1. ZnIn2Se2S2 (P1), at 300 K: r²SCAN+rVV10 median free path (heat carriers) 94 nm, median speed (heat carriers) 2.0 km/s, median lifetime (heat carriers) 40 ps
2. SnAgLaSe3 (P2_1/m, #11): r²SCAN+rVV10 rms displacement along one axis at 298 K (Ag) 0.148 Å, rms displacement along one axis at 298 K (La) 0.097 Å, rms displacement along one axis at 298 K (Sn) 0.128 Å, rms displacement along one axis at 298 K (Se) 0.108 Å
3. Fe(PO4)F (C2/c), at 300 K: r²SCAN+U lattice thermal conductivity within one 100 nm grain (a) 4.2 W/(m K), lattice thermal conductivity within one 100 nm grain (b) 1.7 W/(m K), lattice thermal conductivity within one 100 nm grain (c) 3.8 W/(m K)
4. UCuKS3 (Cmcm, #63): r²SCAN magnetic moment 0.33 μB per atom
5. ZrHfO4 (P2_1/c, #14), at T = 300 K: r²SCAN lattice thermal conductivity (a) 14 W/(m K), lattice thermal conductivity (b) 13 W/(m K), lattice thermal conductivity (c) 15 W/(m K)
6. AlYO3 (R-3c, #167), at T = 300 K: r²SCAN median free path (heat carriers) 2.0 nm, median speed (heat carriers) 3.3 km/s, median lifetime (heat carriers) 0.66 ps
7. FeTlS2 (C2/m, #12): r²SCAN and HSE06 highest polar longitudinal frequency 397 cm-1
8. V2ZnO6 (Pbcn, #60): r²SCAN rms displacement along one axis at 0 K (Zn) 0.043 Å, rms displacement along one axis at 0 K (V) 0.037 Å, rms displacement along one axis at 0 K (O) 0.055 Å
9. MgKBO3 (P2_13, #198): r²SCAN mean on site force constant (K) 46 N/m, mean on site force constant (Mg) 167 N/m, mean on site force constant (B) 665 N/m, mean on site force constant (O) 314 N/m
10. KMoO5PCl (P4/nmm, #129): r²SCAN+U (remark: has imaginary modes) most imaginary phonon frequency -29 cm-1, highest phonon frequency 1175 cm-1, highest longitudinal phonon frequency at gamma 1175 cm-1
11. SrNaAs (P-62m, #189): r²SCAN+rVV10 highest mode slope 7.0 cm-1/GPa, highest mode Gruneisen parameter 1.23, least Gruneisen parameter of modes from 50 cm-1 0.9, bulk modulus 39 GPa
12. PdSiS3 (C2/m): r²SCAN+rVV10 isochoric specific heat at 298 K 0.455 J/(g K)
13. LuRbS2 (R-3m, #166), hole transport: HSE06+SOC highest power factor over relaxation time (with a coefficient of at least 100 microvolt per K, 300 K) 6.4 ×10¹⁰ W/(m K² s)
14. CuBiSCl2 (Cmcm, #63), electrons as charge carriers: HSE06+SOC Seebeck coefficient at 900 K (doping 1e+18 per cm³) -645 μV/K, Seebeck coefficient at 900 K (doping 1e+19 per cm³) -460 μV/K, Seebeck coefficient at 900 K (doping 1e+20 per cm³) -266 μV/K, Seebeck coefficient at 900 K (doping 1e+21 per cm³) -91 μV/K
15. HgMgSe2 (P3m1, #156), at T = 300 K: r²SCAN+rVV10 lattice thermal conductivity (a) 2.0 W/(m K), lattice thermal conductivity (b) 2.0 W/(m K), lattice thermal conductivity (c) 0.95 W/(m K)
16. P2-CoNaO2 (P6_3/mmc, #194): r²SCAN+U strongest infrared line 554 cm-1, strongest infrared line's intensity 1292 km/mol, total infrared intensity 1602 km/mol, highest polar longitudinal frequency 680 cm-1